Calculations on the (110) surface of LiRuGa2 in Fm-3m (10.7 Å film) with optB88-vdW yield a DOS near EF (about ±0.2 eV) of 0.466 states/eV per atom.
With r2SCAN, we obtain for the (0001) surface of dhcp Al in P63/mmc (4.6 Å film) a DOS near EF (about ±0.2 eV) of 0.559 states/eV per atom.
Calculations on a (10-10)-oriented trigonal SiAl2 surface in P-3m1 (22.2 Å film) with PBE yield a DOS near EF (about ±0.2 eV) of 0.396 states/eV per atom.
Calculations on tetragonal AgCuSn in I4/mmm with r2SCAN yield a DOS near EF (about ±0.2 eV) of 0.312 states/eV per atom.